DFT results

| Compound | Symmetry | Functional | E_f [eV atom⁻¹] |
|---|---|---|---|
| K3BaYZrSb4 | P1 | r²SCAN | -0.86 |